Computed values

Compound	Space group	Case	Method	Remark	Isotropic ⁷³Ge hyperfine constant [MHz]	⁷³Ge anisotropic hf coupling A_aniso (A∥ = A_iso + 2A_aniso) [MHz]
zinc-blende SiGe	F-43m	vacancy of Si, an ordered alloy, charge +1, spin 1/2, about C3v symmetry, nucleus: Ge with 4 Si at 2.40 to 2.41 Å, 4.0 Å from the atom with the most spin, mean of 3 alike	hybrid DFT (HSE06)	sensitive to the k-mesh; the isotropic part lacks core polarization	-9.43	-2.22